First-principles data

Q: What does r2SCAN+rVV10 give for the reaction F(g) → F(surface) on silicon (111) surface, initially bare with a (2×2) adatom and rest-atom structure, with 1.3 × 10¹⁴ F atoms/cm² adsorbed (A = 1.53 nm² per surface cell) (remark: this method missed its lab check on metals)?
A: The mean energy of reaction for building up this coverage from zero is -5.66 eV.

Task: estimate the r2SCAN+rVV10 result for PH3 adsorbed on fluorinated monoclinic ZrO2(001), with 7.5 bridging F per nm² (coverage 0.93 per nm², intact) (remark: not checked against measurements).
Answer: E$_{ad}$ (negative values indicate attraction to the surface) -0.80 eV

Task: estimate the HSE06 result for a regular Ge-Ge bond with added 2 F near the interface of nitrided GeO2 on Ge(001) (1.1 Å into the Ge from interface 2) (remark: one site in one model).
Answer: total spin magnetization in charge state +2 0.00 μB

Q: What does r2SCAN molecular dynamics give for one impact of a neutral 50 eV Ar atom on (101)-oriented α-cristobalite SiO$_{2}$ with surface fluorine at an areal density of 4.9 × 10¹⁴ cm⁻² (at normal incidence onto a 0 K slab, aimed 0.1 Å from the highest Si, flight line 0.72 Å from F (height 1.3 Å above the top) and 0.10 Å from Si (depth 0.1 Å below the top)) (remark: one trajectory, not a mean)?
A: The Ar projectile depth at deepest penetration (from the topmost host atom, positive downward) is -0.92 Å, the projectile–F distance of closest approach is 1.44 Å, the projectile–O distance of closest approach is 1.74 Å, the projectile–Si distance of closest approach is 1.74 Å, the maximum E$_{recoil}$ over all Si atoms of the slab is 3.51 eV and the maximum E$_{recoil}$ over all O atoms of the slab is 4.02 eV.